At the r2SCAN+rVV10 level, BiZrO3F [P-1, triclinic] shows a modulus of rigidity (G) of 40 GPa and an elastic modulus (E) of 100 GPa. According to r2SCAN meta-GGA, scandium selenite (Sc2(SeO3)3) [P63/m, hexagonal] has an enthalpy of formation of -1.94 eV per atom. As measured, Sc2(SeO3)3 (amorphous) has a formation enthalpy of -660.91 kcal/mol (298 K, solution calorimetry). According to r2SCAN meta-GGA, a (103)-oriented ScZr2N2 surface [Immm, orthorhombic] has a r2SCAN energy change on adsorption of NH3 without dissociation of -0.88 eV. At the r2SCAN meta-GGA level, Fe3Al2 [R-3m, rhombohedral] shows an atomic volume of 13.6 Å^3/atom. According to the study of adsorption in HSE06 (starting from r2SCAN's structures), a (102)-oriented HgBeTe2 surface [I-42d, tetragonal] has an adsorption energy E_ads of O at the HSE06 level of 0.72 eV, an adsorption energy E_ads of S at the HSE06 level of 0.38 eV and a ΔΔE_ads(O − S) from HSE06 hybrid DFT of 0.35 eV. According to r2SCAN meta-GGA, Ba2Ta6O15(TeO3)2 [C2/m, monoclinic] has a net magnetization of 0.00 Bohr magnetons per atom. At the r2SCAN+rVV10, against HSE06's band edges level, the Bi(Se) defect in ordered Cd0.2Zn0.8Te0.8Se0.2 [Imm2, orthorhombic] shows an acceptor transition level relative to the valence band maximum of 0.73 eV and an ionisation energy of the defect's deepest level with respect to the closer band edge of 0.73 eV. At the r2SCAN meta-GGA level, Y7CdZr8N16 [P-1, triclinic] shows a compression modulus of 213 GPa. At the a learned potential, quasi-harmonic to first order, on a structure that the potential relaxed and DFT didn't level, Zr2TaB6 [P6/mmm, hexagonal] shows an αc (300 K, MLIP) of 7.0 ppm/K. According to r2SCAN meta-GGA, the (101) surface of Sc2Ge [Pnma] has a r2SCAN energy change on adsorption of NH3 without dissociation of -1.17 eV. According to r2SCAN+rVV10, Rb12O3Br5 [P-62m, hexagonal] has an enthalpy of formation of -1.49 eV per atom. According to r2SCAN meta-GGA, Pd2Cu2H [P4/mmm, tetragonal] has a compression modulus of 169 GPa.